DFT results

- trigonal AlCo3Fe5Nb3 (P3m1): r²SCAN volume per atom 13 Å³/atom